In-Zn-O in the amorphous phase (In:Zn at. ratio 2:1), In atom (bonded to 6 O; 3.48 Å from the defect) at an O vacancy (charge 0; the missing O was bonded to 1 In and 2 Zn; nearest metals Zn at 1.7 Å, In at 1.8 Å, Zn at 2.4 Å, In at 3.5 Å and In at 3.5 Å); HSE06 on r2SCAN geometries (remark: such values missed their lab check, which had only other elements; a learned potential made the glass; includes a lasting rearrangement of the glass); ¹¹⁵In NMR quadrupolar coupling parameter C_Q -172 MHz